First-principles data

According to HSE06, InMg2O6Sb (space group R3) has a calculated E_gap of 4.1 eV.
At the AFQMC on cohesion (against r2SCAN) level, LiTlO2 (space group I41/amd) shows an AFQMC correction to the cohesive energy of 0.05 eV/atom.
According to r2SCAN, CsS4Sb2 (space group P-1) has a crystal density of 4.00 g/cm3, a formation energy with respect to competing phases of -3 meV per atom and an atomization energy per atom of 3.15 eV/atom.
At the r2SCAN+DMFT at 600 K with a fixed double counting level, Fe3SiZr2 (space group P6_3/mmc) shows a DMFT magnetic-ion character of the band-edge states (lesser of the two edge values, 0 if there is no gap or a broad band defines it) of 0.00 %.